First-principles data

MACE-MPA-0 (machine-learned potential) predicts that neutral Y_Rh in Ir₃RhY₂ (#166) (24-site supercell, all Δμ = 0 relative to the elemental phases) has an E_f of 1.90 eV.

hybrid DFT (HSE06) predicts that neutral V_Al in Al₂GaLa₅ (#140) (32-site supercell, all Δμ = 0 relative to the elemental phases) (remark: doubtful: it includes the strain energy of another functional's geometry) has an E_f of 1.68 eV.

r2SCAN+D3(BJ) gives neutral Moᵢ in Ge₃Mo₂ (#12) (supercell of 30 atoms, under molybdenum-rich conditions) (remark: doubtful: it includes the strain energy of another functional's geometry) an E_f of 0.10 eV.

SCAN gives neutral Mg_Pt (next to 4 Mo and 8 Pt) in MgMoPt₆ (#123) (32-site supercell, all Δμ = 0 relative to the elemental phases) (remark: doubtful: it includes the strain energy of another functional's geometry) an E_f of -0.58 eV.

DFT (PBEsol) predicts that neutral V_Ge (site 2 of 4) in Ge₄Pd₃Rh (#6) (32-site supercell, all Δμ = 0 relative to the elemental phases) has an E_f of 2.08 eV.

hybrid DFT (HSE06) predicts that neutral V_Bi in BiCa₂I (#166) (28-site supercell, all Δμ = 0 relative to the elemental phases) (remark: doubtful: it includes the strain energy of another functional's geometry) has an E_f of 3.79 eV.

DFT (PBEsol) gives a neutral O vacancy (next to 1 Mo) in La3MoO6 (R-3) (40-atom cell, from the pure elements) (remark: not the ground state) an E_f of 5.93 eV.

hybrid DFT (HSE06) gives neutral Oᵢ in Ga₉Ir₂Y₃ (#12) (28-site supercell, all Δμ = 0 relative to the elemental phases) (remark: doubtful: it includes the strain energy of another functional's geometry) an E_f of -2.04 eV.

DFT (PBEsol) gives neutral Liᵢ in GaGe₂Sb (#122) (32-site supercell, all Δμ = 0 relative to the elemental phases) an E_f of -0.20 eV.

DFT (r2SCAN) predicts that neutral V_S (next to 2 La, 1 Na and 3 Sr) in LaNaS₄Sr₂ (#10) (32-site supercell, all Δμ = 0 relative to the elemental phases) has an E_f of 5.36 eV.

DFT (r2SCAN) predicts that neutral V_Pd in Hf₂Pd (#227) (supercell of 24 atoms, under palladium-rich conditions) has an E_f of 3.08 eV.

DFT (PBEsol) gives neutral Ru_Ga in Ga₂PtRu (#123) (32-site supercell, all Δμ = 0 relative to the elemental phases) an E_f of 2.43 eV.

vdW-DF-cx gives a neutral P vacancy (site 1 of 3) in InAl5P3Sb3 (P3m1) (48-atom cell, from the pure elements) (remark: doubtful: it includes the strain energy of another functional's geometry) an E_f of 2.67 eV.

r2SCAN+rVV10 predicts that neutral V_P (next to 4 Ga) in Ga₅In₃P₂Sb₆ (#25) (32-site supercell, all Δμ = 0 relative to the elemental phases) (remark: doubtful: it includes the strain energy of another functional's geometry) has an E_f of 2.42 eV.

BEEF-vdW predicts that a neutral Si-on-Cu antisite (site 2 of 3) in Sr2NiCu3Si2 (P3m1) (32-atom cell, from the pure elements) (remark: doubtful: it includes the strain energy of another functional's geometry) has an E_f of -0.26 eV.

hybrid DFT (HSE06) gives neutral V_Cu in Cu₄MgTi (#216) (24-site supercell, all Δμ = 0 relative to the elemental phases) (remark: doubtful: it includes the strain energy of another functional's geometry) an E_f of 1.12 eV.

hybrid DFT (HSE06) gives neutral V_Sc (next to 2 As and 3 S) in As₄S₃Sc₈ (#12) (30-site supercell, all Δμ = 0 relative to the elemental phases) (remark: doubtful: it includes the strain energy of another functional's geometry) an E_f of 2.00 eV.

MACE-MPA-0 (machine-learned potential) predicts that a neutral Ru-on-Al antisite (next to 2 Co, 4 Rh and 2 Ru) in Ru2Rh3CoAl6 (I4/mmm) (24-atom cell, from the pure elements) has an E_f of 3.09 eV.

DFT (r2SCAN) predicts that neutral V_Rh in LaRhScSi₂ (#119) (25-site supercell, all Δμ = 0 relative to the elemental phases) has an E_f of 2.59 eV.

vdW-DF gives neutral Caᵢ in Au₃Ca₂Ga₄In (#115) (30-site supercell, all Δμ = 0 relative to the elemental phases) (remark: doubtful: it includes the strain energy of another functional's geometry) an E_f of 1.75 eV.

DFT (r2SCAN) predicts that neutral Oᵢ in As₄Cu₃La₂Pd (#115) (30-site supercell, all Δμ = 0 relative to the elemental phases) has an E_f of -2.02 eV.

DFT (PBEsol) gives neutral V_Ni (next to 4 Mn and 8 Ni) in FeMnNi₆ (#123) (32-site supercell, all Δμ = 0 relative to the elemental phases) an E_f of 2.00 eV.

SevenNet-0 (machine-learned potential) predicts that neutral Ta_Zn in Pd₉TaZn₂ (#123) (48-site supercell, all Δμ = 0 relative to the elemental phases) has an E_f of -0.65 eV.

DFT (PBEsol) gives a neutral In-on-Ag antisite in La2AgIn3 (P3m1) (36-atom cell, from the pure elements) an E_f of -0.24 eV.